DFT results

Compound; Functional; Electronic DOS in a window of about ±0.4 eV centered on the Fermi energy [states/eV per atom]
rhombohedral LaNiO3; PBEsol; 0.414